Computed values

orthorhombic platinum monosilicide, Nb_Si, substitution level 1/16 by PET-MAD-S 1.6 (machine-learned potential) => substitution energy 1.6 eV
trigonal Mo3TiV8 in P3m1, W_Mo (next to 3 Mo, 1 Ti and 12 V), substitution level 1/9 by DFT-HSE06 => substitution energy -0.2 eV
hexagonal IrSn2Zr6 in P-62m, Pb_Sn, substitution level 1/6 by r2SCAN+SOC => substitution energy 0.6 eV
monoclinic Cd2MgO6Zn3 in Pm, Hg_Cd (site 1 of 2), substitution level 1/4 by DFT (LDA) (remark: doubtful: it includes the strain energy of another functional's geometry) => substitution energy 1.5 eV
monoclinic Al3AsSb2 in Pm, Si_Al (site 4 of 6), substitution level 1/12 by DFT-HSE06 (remark: doubtful: it includes the strain energy of another functional's geometry) => substitution energy 1.9 eV
tetragonal AlBeGaSe4 in I-4, Pb_Al, substitution level 1/8 by DFT-PBEsol => substitution energy 2.3 eV
wurtzite-stannite Cu2MgSe4Si, Pb_Si, substitution level 1/4 by MACE-MPA-0 (machine-learned potential) => substitution energy 1.0 eV
tetragonal Ga3V in I4/mmm, Hg_Ga (site 2 of 2), substitution level 1/27 by AM05 (remark: doubtful: it includes the strain energy of another functional's geometry) => substitution energy 0.1 eV